{"compound": "the reaction Si2Cl6* → 2 SiCl3* on Si-terminated IrSi(011) (axes b < a < c) precovered with 3.8 PF3 per nm²", "system": "1.57 nm² cell", "method": "harmonic transition-state theory on RPBE//rev-vdW-DF2", "remark": "only an estimate, as no saddle converged; may be too fast, as any rise to the separated fragments isn't counted; the reactant is unbound in this method, so this means little", "log10 of the forward rate constant in s⁻¹ (200 °C)": -37.0, "log10 of the forward rate constant in s⁻¹ (300 °C)": -28.5, "log10 of the forward rate constant in s⁻¹ (400 °C)": -22.5}
{"compound": "gaseous AlH(NEt2)", "system": "name: (diethylamido)hydridoaluminium", "method": "binary-encounter-Bethe (BEB) theory on Hartree-Fock orbitals with an ωB97M-V threshold", "remark": "this method missed its lab check", "peak total electron-impact ionization cross section [Å²]": 16.6}
{"compound": "MgZn7Se8", "space_group": "F-43m", "system": "As on Zn's site, an ordered alloy, on the 4b site with 4 Se neighbours at a mean 2.47 Å", "method": "HSE06", "distance from the As atom to its nearest neighbour, Zn (charge -1) [Å]": 2.47, "displacement of the As atom from the lattice site (charge -1) [Å]": 0.82}
{"compound": "HCl* → Cl* + H* on Al-terminated D0₂₃-ZrAl3(110)", "method": "optB88-vdW//rev-vdW-DF2", "remark": "the same calculation in rev-vdW-DF2 missed its lab check", "activation barrier from the adsorbed reactant [eV]": 0.10, "energy of the transition state relative to the gas-phase reactant [eV]": -0.19}
{"compound": "decomposition of HCOOH* into CHOH* and O* over Ir(211) with MeCp preadsorbed at 1.6 × 10¹⁴ cm⁻²", "system": "1.82 nm² cell", "method": "rev-vdW-DF2", "remark": "this method missed its lab check on clean surfaces' barriers", "activation barrier from the adsorbed reactant [eV]": 0.55, "reverse activation barrier from the separately adsorbed products [eV]": 1.22}
{"compound": "α-cristobalite SiO2(101) slab bearing 4.9 single silanols (≡Si-OH) per square nanometer of surface", "system": "band of the Si-O stretch of OH bonded to Si (mixed with the bend of OH bonded to Si; motion of the slab's own bonds; the lower in wavenumber of 2 such; 3 modes per cell) at the reacting site before the step O-H* + Hf(MeCp)2Me(OMe) → O-Hf(MeCp)2Me* + MeOH, 1.6 nm² cell", "method": "r2SCAN+rVV10", "remark": "not checked against measurements", "infrared intensity (per cell, field normal to the surface) [km/mol]": 350}
{"compound": "C", "space_group": "Fd-3m", "system": "N on C's site next to a vacancy of C, net spin 0 μB at charge +1 and 1 μB at charge 0", "method": "HISS", "remark": "may be a broken-symmetry spin state; such values missed their lab check", "vertical emission energy if radiative (electron capture at charge +1) [eV]": 5.13, "vertical photoionization energy (electron release from charge 0) [eV]": 5.38, "vertical emission energy if radiative (hole capture at charge 0) [eV]": 0.64, "vertical photoionization energy (hole release from charge +1) [eV]": 0.89}
{"compound": "reaction MoCp2Cl2* → Mo(cyclo[CCHCHCHCH])CpCl2* + H* on Mo(110) precovered with 3.4 C2H5 per nm²", "system": "1.75 nm² cell", "method": "harmonic transition-state theory on rev-vdW-DF2", "remark": "this method missed its lab check on clean surfaces' barriers; any barrier to entering the layer is left out; may be too fast, as any rise to the separated fragments isn't counted; further bonds break past the saddle", "log10 of the reaction probability per collision from the gas (300 °C, if the layer doesn't block it)": 0.0}
{"compound": "MgCp2 adsorbed on W(110), with half a layer of O in threefold hollows (2×1)", "system": "coverage 0.88 per nm², intact", "method": "rev-vdW-DF2", "remark": "not checked against measurements; partly dissociated, with a bond stretched by over 18%", "adsorption energy (negative if bound) [eV]": -1.43}
{"compound": "single Ni adatom on uncoated ZrN(100)", "method": "transition-state theory on rev-vdW-DF2 with r2SCAN+rVV10's prefactor", "remark": "the same calculation in r2SCAN+rVV10 missed its lab check on barriers; the program warned about an electronic state", "rate per path of hopping in the easiest direction (25 °C) [s⁻¹]": 160, "rate per path of hopping in the easiest direction (100 °C) [s⁻¹]": 17000, "rate per path of hopping in the easiest direction (250 °C) [s⁻¹]": 3.4e+06, "rate per path of hopping in the easiest direction (400 °C) [s⁻¹]": 6.5e+07}
{"compound": "gaseous S(NEtMe)2", "system": "name: bis(ethylmethylamido)sulfur", "method": "ωB97X-D3(BJ)", "zero-point energy [eV]": 6.114}
{"compound": "In2O3 in the amorphous state", "system": "O atom (bonded to 4 In at 2.10 to 2.22 Å), defect-free, quenched sample 5", "method": "LAK on r2SCAN geometries", "remark": "such values missed their lab check; a learned potential made the glass", "quadrupole coupling C_Q of ¹⁷O [MHz]": -1.18}
{"compound": "ordered Hf0.5Zr0.5O2", "space_group": "Pc", "system": "pair made of La incorporated on the Hf sublattice and Ga incorporated on the Hf sublattice (La_{Hf}–Ga_{Hf}), polar orthorhombic phase, Hf and Zr in alternate (001) planes, charge -2", "method": "r²SCAN", "remark": "such values missed their lab check", "initial-state O 1s binding-energy shift from the perfect crystal (one atom 4.1 Å from the defect's centre, the higher in value of 2 sorts there) [eV]": -0.45}
{"compound": "OsAl", "space_group": "Pm-3m", "system": "Mn on Os's site", "method": "PBEsol on r2SCAN geometries", "remark": "not checked against measurements", "solution energy (against bulk Mn and bulk Os) [eV]": 0.16}
{"compound": "platinum dialuminide (PtAl2)", "space_group": "Fm-3m", "system": "interstitial Cl (Cl_{i}) diffusion, at rest Cl takes a site of Pt and pushes that atom out, under 1 bar of Cl2, as if the solution stayed dilute and no compound formed", "method": "RPBE + harmonic transition-state theory on rescaled r2SCAN geometries and vibrations", "remark": "not checked against measurements; the lowest interstitial has a host atom off its site, which may take a high barrier to reach; in the undisturbed crystal it would dissolve less, bind to vacancies much more strongly and perhaps move faster; an unconverged hop may be higher; reaching this path from the most stable site may cost more", "log10 of the permeability in atoms/(m s) (100 °C)": -19.4, "log10 of the permeability in atoms/(m s) (400 °C)": -2.6, "log10 of the permeability in atoms/(m s) (800 °C)": 5.2}
{"compound": "RhCl(CO)2* + H* -> Rh(CO)2* + HCl* on Al/Rh-terminated RhAl(110), H precoverage 11.9 per nm²", "system": "1.01 nm² cell", "method": "harmonic transition-state theory on rev-vdW-DF2", "remark": "this method missed its lab check on clean surfaces' barriers; may be too fast, as any rise to the separated fragments isn't counted", "log10 of the forward rate constant in s⁻¹ (200 °C, per site at unit coverages)": 0.8, "log10 of the forward rate constant in s⁻¹ (300 °C, per site at unit coverages)": 3.1, "log10 of the forward rate constant in s⁻¹ (400 °C, per site at unit coverages)": 4.7}